{"compound": "HfTeH2", "space_group": "R3m", "method": "GLLB-SC", "me* [m_0]": 0.31}
{"compound": "LiCu2Si", "space_group": "Fm-3m", "method": "r²SCAN", "wavenumber of the lowest-lying optical phonon at the Brillouin zone centre (negative if imaginary) [cm⁻¹]": 137.5, "EPC constant λ": 0.281, "electron MFP at 300 K [nm]": 18.50}
{"compound": "Al2MgO4 spinel", "system": "(110)-plane biaxial strain: -3%", "method": "LDA", "calculated bandgap energy [eV]": 5.45}
{"compound": "ZnLi3", "space_group": "#123", "method": "HSE12", "remark": "doubtful: it relaxed to a cell whose proportions differ from the given one's by over 8%", "volume per atom [Å^3/atom]": 17.6}
{"compound": "Ga2AlZn3Y6", "space_group": "#71", "system": "uniaxial [001] strain of +3.6%, laterally clamped", "method": "PBEsol", "remark": "without LO-TO splitting", "maximum zone-center phonon frequency (no LO-TO splitting) [cm⁻¹]": 258}
{"compound": "Au2Pt3", "space_group": "#164", "system": "(11-20)-plane biaxial strain: +3%", "method": "mBEEF", "D(E) averaged from about 0.2 eV below to about 0.2 eV above EF [states/eV per atom]": 0.823, "strain energy per atom [meV per atom]": 26.16, "half-trace of the in-plane stress tensor (compression negative) [GPa]": 9.072}
{"compound": "HgCdSeTe", "space_group": "#156", "method": "LAK", "remark": "doubtful: it includes the strain energy of another functional's geometry", "formation energy per atom [eV/atom]": -0.34}
{"compound": "WMo3Se12", "space_group": "#2", "method": "PBEsol", "formation energy per atom [eV/atom]": -0.21}
{"compound": "Bi2Mg2Ba", "space_group": "#139", "method": "WC", "calculated bandgap energy [eV]": 0.18}
{"compound": "SrHfO3", "space_group": "Cmcm", "method": "PBEsol", "volume per atom [Å^3/atom]": 13.3}
{"compound": "TlGeSbI6", "space_group": "#149", "method": "PBEsol", "remark": "without LO-TO splitting", "maximum zone-center phonon frequency (no LO-TO splitting) [cm⁻¹]": 155}
{"compound": "CrAlCl6", "space_group": "R-3", "method": "HSE12s", "second-order elastic constant C33 [GPa]": 106.3, "second-order elastic constant C44 [GPa]": 44.34, "largest local magnetic moment (spin contribution) [μB]": 2.919, "ν_VRH": 0.170, "aggregate compressional wave velocity VP [km s⁻¹]": 5.473, "shear sound speed (polycrystalline) [km s⁻¹]": 3.452}
{"compound": "AuLa3S6", "space_group": "#2", "system": "(001)-plane biaxial strain: -2.4%", "method": "r²SCAN", "remark": "without LO-TO splitting", "maximum zone-center phonon frequency (no LO-TO splitting) [cm⁻¹]": 354}
{"compound": "AcRbSeTe", "space_group": "#160", "method": "r²SCAN", "wavenumber of the lowest-lying optical phonon at the Brillouin zone centre (negative if imaginary) [cm⁻¹]": 60.07, "mean high-frequency relative permittivity": 4.776, "long-wavelength refractive index n∞ averaged over polarisation directions": 2.185, "ne − no": -0.254}
{"compound": "InK2RbCl4", "space_group": "#10", "system": "(001)-plane biaxial strain: +1.5%", "method": "r²SCAN", "distance from In to its farthest first-shell neighbor [angstrom]": 3.246, "lattice strain Δd/d0 of the (001) planes [%]": -1.880}
{"compound": "Ag2H6As2IBr", "space_group": "#6", "method": "PBEsol", "me* [m_0]": 0.32}
{"compound": "AlGaNP", "space_group": "#156", "system": "uniaxial [11-20] strain of -1.5%", "method": "r²SCAN", "volume per atom [Å^3/atom]": 15.1}
{"compound": "body-centered tetragonal In", "system": "uniaxial [001] strain of -2%", "method": "r²SCAN", "ρλ perpendicular to the c-axis [10⁻¹⁶ Ω m²]": 7.117, "ρλ figure of merit for c-axis transport [10⁻¹⁶ Ω m²]": 6.816}
{"compound": "InZr2", "space_group": "#194", "method": "revTPSS", "D(E) averaged from about 0.4 eV below to about 0.4 eV above EF [states/eV per atom]": 1.049}
{"compound": "Zn4CdS3Te2", "space_group": "#160", "method": "r²SCAN", "mh* (harmonic average over directions) [m_0]": 0.303}
{"compound": "InAu2BS4", "space_group": "#82", "method": "GAM", "volume per atom [Å^3/atom]": 21.1}
{"compound": "AlGaN2", "space_group": "#129", "system": "(001)-plane biaxial strain: +0.8%", "method": "LDA", "volume per atom [Å^3/atom]": 8.8}
{"compound": "CsKCu2Cd2S4", "space_group": "Cmm2", "method": "r²SCAN", "remark": "doubtful", "mh* (harmonic average over directions) [m_0]": 1.401}
{"compound": "Pt3TeS2Se3", "space_group": "Cm", "system": "-2% uniaxial strain along [010]", "method": "HSE06+D3(BJ)", "D(E) averaged from about 0.2 eV below to about 0.2 eV above EF [states/eV per atom]": 0.109, "strain energy per atom [meV per atom]": 3.719, "uniaxial stress (+ tensile, − compressive) [GPa]": -3.029}
{"compound": "MgBeGeTe4", "space_group": "#82", "method": "PBEsol", "volume per atom [Å^3/atom]": 29.4}
{"compound": "MgIrGa", "space_group": "I4mm", "system": "+2% biaxial strain in the (001) plane, other dimensions held", "method": "PET-OMat-S (machine-learned potential)", "wavenumber of the lowest-lying optical phonon at the Brillouin zone centre (negative if imaginary) [cm⁻¹]": 144.1}
{"compound": "Al2Ga2AsSb3", "space_group": "#156", "system": "(11-20)-plane biaxial strain: -2%", "method": "r²SCAN", "remark": "without LO-TO splitting", "maximum zone-center phonon frequency (no LO-TO splitting) [cm⁻¹]": 347}
{"compound": "WMnBaO6", "space_group": "#149", "system": "uniaxial [11-20] strain of +2%, laterally clamped", "method": "HSEsol", "magnetization M [μB per atom]": 0.33}
{"compound": "Al4In3P3As4", "space_group": "#160", "method": "r²SCAN+rVV10", "remark": "doubtful: it includes the strain energy of another functional's geometry", "formation energy per atom [eV/atom]": -0.49}
{"compound": "Pd3W", "space_group": "#139", "method": "PBEsol", "calculated bandgap energy [eV]": 0.00}
{"compound": "YLaSeTe", "space_group": "#160", "method": "vdW-DF3-opt2", "D(E) averaged from about 0.2 eV below to about 0.2 eV above EF [states/eV per atom]": 0.471, "average band velocity magnitude at EF [10⁵ m/s]": 4.503}
{"compound": "TiCoSi", "space_group": "P4/nmm", "method": "SevenNet-0 (machine-learned potential)", "remark": "doubtful: it relaxed to a cell whose proportions differ from the given one's by over 8%", "volume per atom [Å^3/atom]": 13.2}